First-principles data

* Be-doped rock-salt SrO (4 Be replacing Sr in 16 formula units), one quasi-random cell, stress-free, space group P1, pseudocubic axes a ≤ b ≤ c: PBEsol on r2SCAN+rVV10 geometries (remark: not checked against measurements) average Born effective charge of Be along the a axis 1.65 e, average Born effective charge of Be along the b axis 1.68 e, Born effective charge along c averaged over all Be ions 1.33 e, average Born effective charge of Sr along the a axis 2.39 e, average Born effective charge of Sr along the b axis 2.41 e, Born effective charge along c averaged over all Sr ions 2.38 e
* (Be, W) co-doped anatase TiO2 (1 Be_Ti + 1 W_Ti in 16 f.u.), lowest arrangement found, stress-free, space group P1, the ideal anatase cell's axes a ≤ b: PBEsol on r2SCAN+rVV10 geometries (remark: not checked against measurements) average Born effective charge of Be along the a axis 2.59 e, average Born effective charge of Be along the b axis 2.11 e, Born effective charge along c averaged over all Be ions 2.15 e, average Born effective charge of O along the a axis -3.13 e, average Born effective charge of O along the b axis -3.07 e, Born effective charge along c averaged over all O ions -2.72 e